{"compound": "amorphous Ge0.34Te0.25Se0.41", "method": "r2SCAN with HSE06's shift", "remark": "a learned potential made the glass", "refractive index at 1550 nm": 3.212}
{"compound": "amorphous Ge0.13Te0.6Se0.27", "method": "r2SCAN with HSE06's shift", "remark": "a learned potential made the glass", "refractive index at 1550 nm": 3.901}
{"compound": "amorphous Sb0.35Se0.65", "method": "r2SCAN with HSE06's shift", "remark": "a learned potential made the glass", "refractive index at 1550 nm": 3.274}
{"compound": "amorphous Ge0.14Sb0.23Te0.56Se0.07", "method": "r2SCAN with HSE06's shift", "remark": "a learned potential made the glass", "refractive index at 1550 nm": 4.633}
{"compound": "amorphous Ge0.29Sb0.11S0.6", "method": "r2SCAN with HSE06's shift", "remark": "a learned potential made the glass", "refractive index at 1550 nm": 2.456}
{"compound": "amorphous Ge0.29Sb0.18Se0.53", "method": "r2SCAN with HSE06's shift", "remark": "a learned potential made the glass", "refractive index at 1550 nm": 3.313}
{"compound": "amorphous Ge23P7Se39S31", "method": "r2SCAN with HSE06's shift", "remark": "a learned potential made the glass", "refractive index at 1550 nm": 2.294}
{"compound": "amorphous Ge34As26Te40", "method": "r2SCAN with HSE06's shift", "remark": "a learned potential made the glass", "refractive index at 1550 nm": 4.425}
{"compound": "amorphous Ge50Ag5Te45", "method": "r2SCAN with HSE06's shift", "remark": "a learned potential made the glass", "refractive index at 1550 nm": 4.885}
{"compound": "amorphous Sb0.45S0.55", "method": "r2SCAN with HSE06's shift", "remark": "a learned potential made the glass", "refractive index at 1550 nm": 3.033}
{"compound": "amorphous Ge0.25Sb0.14Te0.06Se0.55", "method": "r2SCAN with HSE06's shift", "remark": "a learned potential made the glass", "refractive index at 1550 nm": 3.259}
{"compound": "amorphous Ge0.3Si0.38Te0.32", "method": "r2SCAN with HSE06's shift", "remark": "a learned potential made the glass", "refractive index at 1550 nm": 4.093}
{"compound": "amorphous Ge0.4Se0.24S0.36", "method": "r2SCAN with HSE06's shift", "remark": "a learned potential made the glass", "refractive index at 1550 nm": 2.601}
{"compound": "amorphous Ga0.08Te0.35Se0.57", "method": "r2SCAN with HSE06's shift", "remark": "a learned potential made the glass", "refractive index at 1550 nm": 3.886}
{"compound": "amorphous Ge0.23Sb0.38Se0.39", "method": "r2SCAN with HSE06's shift", "remark": "a learned potential made the glass", "refractive index at 1550 nm": 4.324}
{"compound": "amorphous Ge0.22Sb0.36S0.42", "method": "r2SCAN with HSE06's shift", "remark": "a learned potential made the glass", "refractive index at 1550 nm": 3.648}